Calculated properties

Within transition-state theory on HSE06-D3(BJ)//r2SCAN+rVV10, the reaction O-H* + Ru(cymene)(chd) → O-Ru(chd)(cymene·H)* (Ru(cymene)(chd) = (1,3-cyclohexadiene)(p-cymene)ruthenium) on Co native oxide surface model: wurtzite CoO(0001), 5.7 OH/nm², all bridging (1.40 nm² cell, gas at 10 Pa) (remark: r2SCAN+rVV10 missed its lab check on sticking probabilities; a lower path may exist; with estimated vibrations) is found to have a log10 of the rate constant of the reaction from the adsorbed state in s⁻¹ (250 °C) of -8.5. Within transition-state theory on rev-vdW-DF2//r2SCAN+rVV10, the reaction [C4H9S]* + Hf(NMe2)4 → NMe2* + [C4H9S]Hf(NMe2)3 (Hf(NMe2)4 = tetrakis(dimethylamido)hafnium) at a full inhibitor layer of butanethiol (bound by BuSH → C4H9S* + ½ H2; 6.1 per nm²) on clean W(110) surface (1.48 nm² cell, gas at 10 Pa) (remark: not checked against measurements; an inhibitor lifts off the surface, over an unknown barrier; from a constrained structure, not a true saddle; with estimated vibrations) is found to have a log10 of the rate constant of the reaction from the adsorbed state in s⁻¹ (250 °C) of -71.3. The reaction Ru(chd)(CO)2* + H2 → Ru(chd)(CO)(H2)* + CO on amorphous Al2O3 with 7.2 OH per nm², carrying the product of Ru(chd)(CO)3 → Ru(chd)(CO)2* + CO (1.11 nm² cell, gas at 10 Pa) was studied in transition-state theory on rev-vdW-DF2//r2SCAN+rVV10 (remark: not checked against measurements; one patch of a glass that a learned potential made; the ligand could probably leave far faster unaided; the slab has a lower form), where its log10 of the rate constant of the reaction from the adsorbed state in s⁻¹ (250 °C) equals -4.5. Within transition-state theory on optB88-vdW//r2SCAN+rVV10, the reaction Ru(cymene)(chd) → Ru(cymene)* + chd* (Ru(cymene)(chd) = (1,3-cyclohexadiene)(p-cymene)ruthenium) at a full inhibitor layer of acetylacetone (enol) (bound by Hacac → C5H7O2* + ½ H2; 3.4 per nm²), less one molecule per cell, on bare TiN(100) (1.78 nm² cell, gas at 10 Pa) (remark: not checked against measurements; from a constrained structure, not a true saddle; its electronic state is in doubt; with estimated vibrations) is found to have a log10 of the rate constant of the reaction from the adsorbed state in s⁻¹ (250 °C) of -34.9. The reaction HfCp(NMe2)3 → Hf(C5H5)(NMe2)2* + NMe2* (opening one of the surface's Si-O bonds; HfCp(NMe2)3 = (cyclopentadienyl)tris(dimethylamido)hafnium) on α-cristobalite SiO2(101) with 4.9 Si-H per nm² (1.63 nm² cell, gas at 10 Pa) was studied in transition-state theory on rev-vdW-DF2//r2SCAN+rVV10 (remark: this method missed its lab check on sticking probabilities; a lower path may exist; with estimated vibrations), where its log10 of the rate constant of the reaction from the adsorbed state in s⁻¹ (250 °C) equals -16.9. Within transition-state theory on ωB97M-V//r2SCAN+rVV10, the reaction O-H* + acetone → O-(acetone·H)* on amorphous HfO2 with 6.7 OH/nm² (1.19 nm² cell, gas at 10 Pa) (remark: r2SCAN+rVV10 missed its lab check on sticking probabilities; a lower path may exist; one patch of a glass that a learned potential made; with estimated vibrations) is found to have a log10 of the rate constant of the reaction from the adsorbed state in s⁻¹ (250 °C) of -0.1. The reaction MoO2Cl2 → MoOCl2* + O* at a full inhibitor layer of butanal (bound by butanal → C4H7O* + ½ H2; 3.8 per nm²) on clean Ru(0001) surface (1.57 nm² cell, gas at 10 Pa) was studied in transition-state theory on optB88-vdW//r2SCAN+rVV10 (remark: not checked against measurements; a higher saddle may lie on the way; an unconfirmed saddle; the inhibitors move aside, over an unknown barrier; with estimated vibrations), where its log10 of the rate constant of the reaction from the adsorbed state in s⁻¹ (400 °C) equals 10.8. The reaction Si-H* + MoCl5 → Si-Cl* + MoHCl4 on Si(110) surface with each topmost Si atom capped by one hydrogen atom (1.25 nm² cell, gas at 10 Pa) was studied in transition-state theory on optB88-vdW//r2SCAN+rVV10 (remark: r2SCAN+rVV10 missed its lab check on sticking probabilities), where its log10 of the rate constant of the reaction from the adsorbed state in s⁻¹ (250 °C) equals 3.7. The reaction [C5H7O2]* + MoCl5 → Cl* + [C5H7O2]MoCl4* at a full inhibitor layer of acetylacetone (enol) (bound by Hacac + OH* → C5H7O2* + H2O; 2.5 per nm²) on disordered RuO2 layer on Ru(0001), with 3.8 OH per nm² (a model of ruthenium's native oxide) (1.57 nm² cell, gas at 10 Pa) was studied in transition-state theory on optB88-vdW//r2SCAN+rVV10 (remark: not checked against measurements; from a constrained structure, not a true saddle; its electronic state is in doubt; one patch of a glass that a learned potential made; the top may be a constrained point on the way into the layer; with estimated vibrations), where its log10 of the rate constant of the reaction from the adsorbed state in s⁻¹ (400 °C) equals -3.0. Within transition-state theory on rev-vdW-DF2//r2SCAN+rVV10, the reaction HfCl4 → HfCl3* + Cl* at a full inhibitor layer of FC6H4NH2 (bound by FC6H4NH2 → C6H5NF* + ½ H2; 5.4 per nm²), less one molecule per cell, on clean Cu(111) surface (1.48 nm² cell, gas at 10 Pa) (remark: not checked against measurements; the inhibitors move aside, over an unknown barrier; the top may be a constrained point on the way into the layer; with estimated vibrations) is found to have a log10 of the rate constant of the reaction from the adsorbed state in s⁻¹ (250 °C) of 1.5. Within transition-state theory on optB88-vdW//r2SCAN+rVV10, the reaction F* + Hf(MeCp)2Me(OMe) → OMe* + Hf(MeCp)2MeF (Hf(MeCp)2Me(OMe) = methoxo(methyl)bis(methylcyclopentadienyl)hafnium) on a-Si3N4 with 4.3 F/nm² and 4.3 NH/nm² (1.16 nm² cell, gas at 10 Pa) (remark: r2SCAN+rVV10 missed its lab check on sticking probabilities; a higher saddle may lie on the way; its edge-sharing tetrahedra may be unusually reactive; one patch of a glass that a learned potential made; the slab has a lower form) is found to have a log10 of the rate constant of the reaction from the adsorbed state in s⁻¹ (250 °C) of -0.1. The reaction Si-[C3H9Si]* + Hf(NMe2)4 → Si-Hf(NMe2)3* + [C3H9Si]NMe2* (Hf(NMe2)4 = tetrakis(dimethylamido)hafnium) at a full inhibitor layer of (dimethylamino)trimethylsilane (bound by SiMe3(NMe2) → SiC3H9* + C2H6N*; 1.3 per nm²) on bare C54-phase TiSi2(001) (1.57 nm² cell, gas at 10 Pa) was studied in transition-state theory on r2SCAN+rVV10 (remark: not checked against measurements; the slab has a lower form; with estimated vibrations), where its log10 of the rate constant of the reaction from the adsorbed state in s⁻¹ (250 °C) equals -9.1. Within transition-state theory on rev-vdW-DF2//r2SCAN+rVV10, the reaction Ru(tmm)(CO)3 → Ru(tmm)(CO)2* + CO (Ru(tmm)(CO)3 = tricarbonyl(trimethylenemethane)ruthenium) at a full inhibitor layer of 3-hexyne (bound by hexyne + H* → C6H11*; 2.7 per nm²), less one molecule per cell, on Mo native oxide, modeled as a-MoO3 with 4.1 OH/nm² (1.46 nm² cell, gas at 10 Pa) (remark: not checked against measurements; an unconfirmed saddle; one patch of a glass that a learned potential made; with estimated vibrations) is found to have a log10 of the rate constant of the reaction from the adsorbed state in s⁻¹ (250 °C) of -5.9 and a log10 of the reverse rate constant in s⁻¹ (250 °C) of 10.0. The reaction O-H* + HfCl4 → O-HfCl3* + HCl at a full inhibitor layer of aniline (bound by aniline + OH* → C6H6N* + H2O; 4.9 per nm²), less one molecule per cell, on hydroxylated (0001) surface of wurtzite ZnO with 5.6 bridging OH groups per nm² (1.44 nm² cell, gas at 10 Pa) was studied in transition-state theory on HSE06-D3(BJ)//r2SCAN+rVV10 (remark: not checked against measurements; from a constrained structure, not a true saddle; the polar slab has an unscreened field; the reference layer relaxed to a lower form; the true top may be higher; with estimated vibrations), where its log10 of the rate constant of the reaction from the adsorbed state in s⁻¹ (250 °C) equals -1.6. Within transition-state theory on HSE06-D3(BJ)//r2SCAN+rVV10, the reaction Mo(CO)2(NO)* + H2 → MoH(CO)2(NO)* + H* (with that H on an atom that held the fragment) on amorphous WO3 with 4.1 OH per nm² (a model of tungsten's native oxide), carrying the product of O-H* + Mo(MeCp)(CO)2(NO) → O-Mo(CO)2(NO)* + MeCpH (1.46 nm² cell, gas at 10 Pa) (remark: not checked against measurements; a lower path may exist; includes a rearrangement of the surface; one patch of a glass that a learned potential made; the path was followed in a higher electronic state; the precursor's own reaction is doubtful; with estimated vibrations) is found to have a log10 of the rate constant of the reaction from the adsorbed state in s⁻¹ (250 °C) of 0.7. The reaction [C2H5O]* + Hf(NMe2)4 → NMe2* + [C2H5O]Hf(NMe2)3 (Hf(NMe2)4 = tetrakis(dimethylamido)hafnium) at a full inhibitor layer of ethanol (bound by EtOH → C2H5O* + ½ H2; 7.8 per nm²), less one molecule per cell, on distorted cubic TaN(100), bare (1.54 nm² cell, gas at 10 Pa) was studied in transition-state theory on rev-vdW-DF2//r2SCAN+rVV10 (remark: not checked against measurements; a structure isn't fully relaxed; from a constrained structure, not a true saddle; its electronic state is in doubt; the ideal slab's distortion is peculiar to this cell; with estimated vibrations), where its log10 of the rate constant of the reaction from the adsorbed state in s⁻¹ (250 °C) equals -42.4. The reaction O-H* + Hf(MeCp)2Me(OMe) → O-Hf(MeCp)2Me* + MeOH (Hf(MeCp)2Me(OMe) = methoxo(methyl)bis(methylcyclopentadienyl)hafnium) on fully OH-covered 4H-SiC(0001) with one OH on each top Si site (0.98 nm² cell, gas at 10 Pa) was studied in transition-state theory on rev-vdW-DF2//r2SCAN+rVV10 (remark: this method missed its lab check on sticking probabilities; on the hexagonally stacked one of this polytype's two terraces; with estimated vibrations), where its log10 of the rate constant of the reaction from the adsorbed state in s⁻¹ (250 °C) equals -5.8. Within transition-state theory on optB88-vdW//r2SCAN+rVV10, the reaction MoO2Cl2 → MoO2Cl* + Cl* at a full inhibitor layer of aniline (bound by aniline → aniline*; 1.3 per nm²) on clean Ir(111) surface (1.59 nm² cell, gas at 10 Pa) (remark: not checked against measurements; with estimated vibrations) is found to have a log10 of the rate constant of the reaction from the adsorbed state in s⁻¹ (400 °C) of 12.6.